Calculated properties

Ba<sub>2</sub>TiSTe<sub>2</sub>Se (Immm) / HSE06 / electronic density of states near the Fermi level (within about 0.2 eV): 0.023 states/eV per atom
MnTiMoCo (P4mm) / LDA / electronic density of states near the Fermi level (within about 0.2 eV): 0.809 states/eV per atom / average v<sub>F</sub>: 2.483 10⁵ m/s / spin polarization around the Fermi energy: 14.07 % / largest local spin magnetic moment μ<sub>spin</sub>: 1.709 μ_B / MCA energy (positive for easy-axis anisotropy): -0.028 meV/atom / magnetocrystalline anisotropy constant K (K > 0 for an easy axis): -0.342 MJ/m³